formula; symmetry; system; theory; remark; mean outward displacement of first-shell atoms from the defect site [Å]; greatest distance moved by any host atom [Å]
BaCuGa3; I4mm; neutral vacant Cu site (VCu), 25-atom cell; DFT (r2SCAN); -; 0.210; 0.474
MoSiC2; P1; neutral Si-on-Mo antisite defect (SiMo) (site 1 of 3), 24-atom cell; DFT (r2SCAN); -; -0.206; 0.429
RbGaHf2O6; P4/mmm; neutral Ga-on-Hf antisite, 30-atom cell; DFT (r2SCAN); -; -0.043; 0.076
SrMgLaIn; F-43m; neutral La-on-Mg antisite, 32-atom cell; DFT (PBEsol); -; 0.093; 0.243
Fe13Ir3; P4/mmm; neutral vacant Fe site (VFe) (site 2 of 4), 32-atom cell; DFT (r2SCAN); -; -0.083; 0.083
La3Y3ScSe8; R-3m; neutral vacant La site (VLa), 30-atom cell; DFT (r2SCAN); -; -0.019; 0.067
GaAl3P3As; Amm2; neutral Ga-on-Al antisite defect (GaAl) (next to 1 As and 3 P), 32-atom cell; DFT (r2SCAN); -; 0.002; 0.007
MnBiS2Br; C2/m; neutral Bi-on-S antisite defect (BiS) (3-fold site), 30-atom cell; DFT (r2SCAN); not the ground state; 0.192; 0.276
YSc6InN8; P4/mmm; neutral In-on-Sc antisite (site 2 of 3), 32-atom cell; DFT (r2SCAN); -; 0.046; 0.056
ordered GaAs0.5Sb0.5; P1; neutral vacant Sb site (VSb) (site 4 of 4), 48-atom cell; DFT (r2SCAN); -; -0.391; 0.641
SrIn2N2; P6_3/mmc; neutral In-on-Sr antisite defect (InSr), 40-atom cell; DFT (r2SCAN); -; -0.091; 0.092
HfTi4C2N3; R3m; neutral vacant Ti site (VTi) (site 4 of 4), 40-atom cell; DFT (r2SCAN); -; 0.084; 0.105
Nb3AlC2N2; P3m1; neutral vacant N site (VN) (next to 1 Al and 3 Nb), 32-atom cell; DFT (r2SCAN); -; 0.018; 0.128
NbMoN2; P-6m2; neutral vacant Nb site (VNb), 36-atom cell; DFT (r2SCAN); -; 0.086; 0.103
Ba4SbTe2Br; I4/mmm; neutral Te-on-Sb antisite defect (TeSb), 40-atom cell; DFT (r2SCAN); -; 0.073; 0.076
Pt3In4; R-3m; neutral In-on-Pt antisite (next to 6 In and 2 Pt), 28-atom cell; DFT (r2SCAN); -; 0.119; 0.187
SrHfPd2; P4/mmm; neutral vacant Pd site (VPd), 32-atom cell; DFT (r2SCAN); -; -0.039; 0.178
Sr3Ga3N5; P-1; neutral Ga vacancy (site 1 of 3), 44-atom cell; hybrid DFT (HSE06); -; 0.192; 0.383
Ba7F12Cl2; P-6; neutral F vacancy (next to 4 Ba and 5 F), 42-atom cell; hybrid DFT (HSE06); -; 0.009; 0.054
SrMg6Zn4; P-6m2; neutral vacant Zn site (VZn) (8-fold site), 33-atom cell; DFT (r2SCAN); -; -0.010; 0.107
Hf2Sn3S10; P-3m1; neutral S vacancy (site 4 of 5), 45-atom cell; r2SCAN+D3(BJ); -; 0.055; 0.633
NaSrLaBr6; P3; neutral vacant Br site (VBr) (next to 8 Br, 2 La, 1 Na and 1 Sr), 27-atom cell; hybrid DFT (HSE06); -; -0.041; 0.320
MgZn3SeTe3; Cm; neutral Mg-on-Zn antisite defect (MgZn) (next to 1 Se and 3 Te), 32-atom cell; DFT (r2SCAN); -; 0.085; 0.137
ScInGaN3; Cc; neutral vacant In site (VIn), 36-atom cell; DFT (r2SCAN); -; 0.195; 0.247